| crystal | symmetry | case | theory | longest Si–X distance (X = first-shell neighbor) [Å] |
|---|---|---|---|---|
| orthorhombic VSi | Amm2, #38 | +0.5% [001] uniaxial strain | DFT-PBE | 2.979 |